## free-standing 2H-MoSe₂ monolayer with an adsorbed Pd atom
DFT-HSE06 results
remark: such values missed their lab check
transition level above valence band (+1/0): -0.18 eV
transition level below conduction band (+1/0): 2.15 eV
transition level relative to the vacuum level (+1/0): -5.90 eV

## monoclinic hafnium(IV) oxide [P2₁/c], titanium in an interstitial position (Tiᵢ), net spin 1 μB at charge -1 and 0 μB at charge -2
DFT-r2SCAN results
remark: one charge would lose its carrier to a band; this method missed its lab check
transition level above valence band (-1/-2): 4.64 eV
transition level below conduction band (-1/-2): -0.06 eV

## F_ad on free-standing puckered single-layer SnS
dielectric-dependent range-separated hybrid r2SCAN results
remark: one charge is never the lowest in HSE06 (negative U); such values missed their lab check
transition level above valence band (+1/0): 1.48 eV
transition level below conduction band (+1/0): 1.60 eV
transition level relative to the vacuum level (+1/0): -4.19 eV
transition level above valence band (0/-1): 1.16 eV
transition level below conduction band (0/-1): 1.92 eV
transition level relative to the vacuum level (0/-1): -4.51 eV

## boron atom replacing indium in a free-standing InSe monolayer
DFT-HSE06 results
remark: a charge is only barely stable; such values missed their lab check
transition level above valence band (+1/0): 0.01 eV
transition level below conduction band (+1/0): 2.26 eV
transition level relative to the vacuum level (+1/0): -6.43 eV

## cubic In₃AlAs₄ [P-43m], zinc-on-indium substitution (Zn_In), an ordered alloy
DD-RSH-CAM + a hydrogenic model with r2SCAN's band mass results
remark: spin-orbit coupling matters here, and is left out; this method missed its lab check
transition level above valence band (0/-1): 0.04 eV
transition level below conduction band (0/-1): 1.11 eV

## h-boron nitride, nickel in an interstitial position (Niᵢ)
G0W0 from r2SCAN + r2SCAN+rVV10 relaxation energies results
remark: a lower state may be missing; less sure for a partly filled d or f shell; the host's gap may be too narrow; not converged with the cell's size; not checked against measurements
transition level above valence band (+1/0): 3.01 eV

## germanium, vanadium at a substitutional site
DD-RSH-CAM results
remark: an unsure finite-size correction; spin-orbit coupling matters here, and is left out; may be too deep; less sure for a partly filled d or f shell; this method missed its lab check
transition level above valence band (0/-1): 0.14 eV
transition level below conduction band (0/-1): 0.57 eV

## ferroelectric LiNbO3 [R3c], B on O's site
r2SCAN with HSE06 band edges results
remark: an unsure finite-size correction; the host's gap is unsure
transition level above valence band (+5/+3): 3.81 eV
transition level below conduction band (+5/+3): 1.22 eV

## beta-gallium sesquioxide, carbon-on-oxygen substitution (C_O), on the O site with 3 Ga neighbours at a mean 1.91 Å, net spin 1 μB at charge +3 and 0 μB at charge +2, in a metastable form at charge +2
DFT-HSE06 results
remark: it has rearranged away from the named sites; one charge is never the lowest (negative U)
transition level above valence band (+3/+2): 2.48 eV
transition level below conduction band (+3/+2): 1.73 eV

## monoclinic hafnium zirconate [P2₁], hydrogen-on-oxygen substitution (H_O), an ordered alloy, on the 2a site with 2 Zr + 1 Hf + 1 O neighbours at a mean 2.21 Å
G0W0 from r2SCAN + r2SCAN relaxation energies results
remark: the carriers may be the host's own; a charge may not be stable; the host's gap may be too narrow; the carriers probably lie mostly on the host's atoms; not converged with the cell's size; not checked against measurements
transition level above valence band (+1/0): 5.18 eV
transition level above valence band (0/-1): 4.94 eV

## Mg on W's site in free-standing monolayer 2H-WSe2
r2SCAN+rVV10+SOC results
remark: such values missed their lab check
transition level above valence band (+1/0): -0.22 eV
transition level below conduction band (+1/0): 1.63 eV
transition level relative to the vacuum level (+1/0): -5.31 eV
transition level above valence band (0/-1): 0.63 eV
transition level below conduction band (0/-1): 0.79 eV
transition level relative to the vacuum level (0/-1): -4.46 eV

## α-aluminum(III) oxide [R-3c], missing aluminum atom (v_Al), net spin 3 μB at charge 0 and 2 μB at charge -1
DFT-HSE06 results
remark: the spin is unsure
transition level above valence band (0/-1): 1.52 eV
transition level below conduction band (0/-1): 6.60 eV

## α-quartz silicon(IV) oxide [P3₂21], gallium-on-silicon substitution (Ga_Si), in its lowest form at each charge
DD-r2SCAN results
remark: not checked against measurements
transition level above valence band (0/-1): 3.17 eV
pressure coefficient of the transition level's height above the valence band (0/-1): 0 meV/GPa
pressure coefficient of the transition level's depth below the conduction band (0/-1): 129 meV/GPa

## cubic diamond (carbon), hafnium at a substitutional site (Hf_C), net spin 1 μB at charge +1 and 0 μB at charge 0
DFT-r2SCAN results
remark: this method missed its lab check
transition level above valence band (+1/0): 0.14 eV
transition level below conduction band (+1/0): 4.22 eV

## Co on W's site in free-standing monolayer 2H-WS2
DFT-HSE06 results
remark: such values missed their lab check
transition level above valence band (-1/-2): 2.43 eV
transition level below conduction band (-1/-2): -0.06 eV
transition level relative to the vacuum level (-1/-2): -3.69 eV

## aluminium nitride, chromium-on-aluminum substitution (Cr_Al)
r2SCAN with HSE06 band edges results
remark: less sure for a partly filled d or f shell; a charge may not be stable; an unsure finite-size correction; the host's gap may be too narrow; this method missed its lab check
transition level above valence band (+3/+2): 0.18 eV
transition level below conduction band (+3/+2): 5.41 eV